According to DFT (r2SCAN), KAgCdS2 (P2/c, #13) has a hole effective mass (harmonic mean over directions) of 1.038 m0.

At the GLLB-SC level, wurtzite CdTe (P63mc) (+1.6% biaxial strain in the (10-10) plane, other dimensions held) shows a hole effective mass (harmonic mean over directions) of 0.235 m0. In the lab, unstrained CdTe (zincblende, F-43m) shows a hole mass of 0.66 m_e.

At the DFT (r2SCAN) level, CdZn2HgSe4 (I-4, #82) shows a hole effective mass (harmonic mean over directions) of 0.233 m0.

At the DFT-PBEsol level, MgCd5S5Se (P3m1) shows a hole effective mass (harmonic mean over directions) of 0.375 m0.